{"formula": "(31-41) TB in h.c.p. Zr", "xc": "DFT-r2SCAN", "remark": "not checked against measurements", "work of separation of the perfect crystal along the grain boundary planes [J/m²]": 3.60}